Calculated properties

Calculations on a substitutional vanadium impurity at the Si site neighboring a substitutional P impurity at the Si site in 4H-carborundum (4H polytype, charge 0, spin 1, on the quasi-cubic site of Si and the quasi-cubic site of Si, about C1 symmetry, nucleus: Si with 4 C at 1.85 to 1.90 Å, 3.09 Å from the atom with the most spin) with HSE06 (remark: the isotropic part lacks core polarization) yield a ²⁹Si Fermi contact term of -15.2 MHz and a b(²⁹Si) (A∥ = a + 2b) of -1.08 MHz.